Y3Sc2AlIn2N8 (#10); r2SCAN (remark: doubtful: the cell and its end members may not have kept one structure); energy of mixing from Y3Sc3In2N8 and Y3Al3In2N8 in the P2/m structure 14.09 meV/atom